Co₂Pt [I4₁/amd, No. 141] by r2SCAN + SOC => orbital moment μ_L of Pt for spins parallel to the c axis 0.076 μ_B, orbital moment μ_L of Pt for spins parallel to the a axis 0.085 μ_B
BaAgVS₄ [P2₁/m, No. 11], electrons as charge carriers by HSE06 + SOC => S at carrier concentration 1e+18 cm⁻³ and T = 300 K -594 μV K⁻¹, S at carrier concentration 1e+19 cm⁻³ and T = 300 K -397 μV K⁻¹, S at carrier concentration 1e+20 cm⁻³ and T = 300 K -214 μV K⁻¹, S at carrier concentration 1e+21 cm⁻³ and T = 300 K -87 μV K⁻¹
Mg₅Pd₂Au [Pbam, No. 55] by r2SCAN => palladium electric field gradient (EFG) asymmetry parameter 0.12, V_zz(Au) -2.17 ×10²¹ V/m², gold electric field gradient (EFG) asymmetry parameter 0.32
Tl₂AgHgCl₆ [C2/m, No. 12] by r2SCAN+rVV10 => V_zz(Ag) -2.36 ×10²¹ V/m², silver electric field gradient (EFG) asymmetry parameter 0.27, V_zz(Hg) -43.5 ×10²¹ V/m², mercury electric field gradient (EFG) asymmetry parameter 0.20
Co₃RhAs₄ [Pm, No. 6] by r2SCAN + SOC => m_orb(Rh) for M ∥ [1 0 −0.42] -0.005 μ_B
NiPd₇ [Fm3̄m, No. 225] by r2SCAN => orbital-resolved DOS at E_F for Ni 3d (eV⁻¹ per Ni atom) 1.01, orbital-resolved DOS at E_F for Pd 4d (eV⁻¹ per Pd atom) 1.06
Y₂IrPdGa₄ [Amm2, No. 38] by r2SCAN => V_zz(Ir) 11.6 ×10²¹ V/m², iridium electric field gradient (EFG) asymmetry parameter 0.58, Ir quadrupolar coupling magnitude 229 MHz, maximum iridium nuclear quadrupole resonance (NQR) frequency 121 MHz
Hf₂Pd₂Au [Cmcm, No. 63] by r2SCAN => V_zz(Au) -13.1 ×10²¹ V/m², gold electric field gradient (EFG) asymmetry parameter 0.07, Au quadrupolar coupling magnitude 174 MHz, maximum gold nuclear quadrupole resonance (NQR) frequency 86.9 MHz
Tl2CrSnBr6 [P-1] by HSE06 => calculated electronic band gap 2.03 eV
hafnium titanate (HfTiO₄) [I4₁/a, No. 88], substitutional nitrogen on the oxygen site (NO), under the most favorable growth conditions for the defect by r2SCAN with HSE06 band edges => formation energy with the Fermi level at midgap 1.86 eV
LaCoGa [C2/m, No. 12] by r2SCAN => C25 1.5 GPa
Bi₃ScSe₆ [P2₁/m, No. 11], electrons as charge carriers by HSE06 + SOC => S at carrier concentration 1e+21 cm⁻³ and T = 300 K -1 μV K⁻¹
FeVMoO7 [P-1], at 300 K by r2SCAN+U => phonon frequency below which 50% of the heat is carried for a grain size of 100 nm 95 1/cm
Mg2InIrO6 [R3] by r2SCAN => Ir quadrupolar coupling magnitude 518 MHz, maximum iridium nuclear quadrupole resonance (NQR) frequency 260 MHz
La2IrGa [P21/m], 193Ir Mössbauer spectrum by r2SCAN => Mössbauer quadrupole splitting of iridium -5.38 mm/s, V_zz(Ir) -32.8 ×10²¹ V/m², iridium electric field gradient (EFG) asymmetry parameter 0.63
Ge3O4 [P42/mbc], N on O's site, site 8h at 0.1 0.62 0 by r2SCAN with HSE06 band edges (remark: further charges may be stable) => (0/-) CTL above the VBM 0.93 eV, (0/-) CTL below the CBM 2.25 eV
CsHgCdF₆ [C2/m, No. 12] by r2SCAN => Hg quadrupolar coupling magnitude 106 MHz, maximum mercury nuclear quadrupole resonance (NQR) frequency 56.1 MHz
hexagonal InGaO₃ [P6₃/mmc, No. 194] by r2SCAN => specific heat c at T = 300 K 0.416 J/g·K
SrAu₄Ge₃ [P4/mmm, No. 123] by r2SCAN => V_zz(Au) 9.66 ×10²¹ V/m², gold electric field gradient (EFG) asymmetry parameter 0.41
Ag₆W₃O₈(TeO₃)₄ [C2/c, No. 15], tungsten-site vacancy (VW), 8f position, fractional coordinates 0.16, 0.31, 0.34, with the compound's decomposition products as reservoirs by r2SCAN with HSE06 band edges => formation energy (charge -2, Fermi level at VBM) 6.95 eV, formation energy (charge -6, Fermi level at VBM) 14.19 eV
Al₄SiC₄ [P6₃mc, No. 186], hole carriers by HSE06 + SOC => (S²σ/τ)_max at T = 300 K 14 ×10¹⁰ W/(m K² s), (S²σ/τ)_max at T = 600 K 28 ×10¹⁰ W/(m K² s), (S²σ/τ)_max at T = 900 K 41 ×10¹⁰ W/(m K² s)
LaNiCuSn₂ [P4/nmm, No. 129] by r2SCAN => A^U 0.68
K3Mn2SnBr9 [P-3m1] by r2SCAN + SOC => orbital moment μ_L of Mn for spins parallel to the c axis 0.015 μ_B, orbital moment μ_L of Mn for spins parallel to the a axis 0.014 μ_B
La₃CrWO₆S₃ [P6₃/m, No. 176] by r2SCAN + SOC => orbital moment μ_L of Cr for spins parallel to the c axis -0.014 μ_B, orbital moment μ_L of Cr for spins parallel to the a axis -0.013 μ_B